With HSE06 ΔSCF on r²SCAN+rVV10 geometries, we obtain for a Br atom (bonded to Hf; one of 2 alike) of intact adsorbed HfBr4 on hydroxylated monoclinic ZrO2(-111), with 4.5 bridging OH per nm² (coverage 0.75 per nm²) (remark: not checked against measurements; a bond of the surface opens) a Br 3d5/2 BE shift (reference: Br attached to Hf in HfBr₄ vapor) of -3.02 eV.
With DFT-r2SCAN, we obtain for a Ga atom (bonded to 5 O; 2.64 Å from the defect) at interstitial H (charge +1; as a hydroxyl; nearest metals Ga at 2.5 Å, Ga at 2.6 Å, Ga at 2.8 Å, Ga at 2.9 Å and In at 3.1 Å) in In-Ga-O in the amorphous phase (In:Ga at. ratio 1:2) (remark: not checked against measurements; a learned potential made the glass; includes a lasting rearrangement of the glass; without the cell's charged background, about 0.2 eV higher per unit of positive charge; with the core hole its sign may differ) an initial-state Ga 1s core-level binding energy shift relative to the Ga average in the defect-free film of 0.15 eV and a defect-induced initial-state shift in the Ga 1s binding energy of the same atom of 0.04 eV.
With DFT-PBEsol, we obtain for anatase TiO₂:La,W (2 La and 1 W at Ti sites, 16-formula-unit cell) (lowest-energy configuration found, relaxed to zero stress, space group P1, parent anatase axes with a ≤ b, single domain at 0 K and constant strain) (remark: the same calculation in r2SCAN+rVV10 missed its lab check; the cell is polar, so this may be a frozen ferroelectric's response) a smallest eigenvalue of the static dielectric tensor of 24.6, a second-largest principal static dielectric constant of 47.4 and a static relative permittivity εr (maximum principal value) of 60.7.
With RPBE//rev-vdW-DF2, we obtain for BH₂ coadsorbed with acac on Ir(111) (acac preadsorbed at 1.9 nm⁻²) (1.61 nm² cell, acac: acetylacetonate) (remark: the same calculation in rev-vdW-DF2 missed its lab check on clean surfaces; the clean surface's cell may differ in width) a ΔΔE_ads vs. clean surface (positive = weaker binding) of 0.17 eV.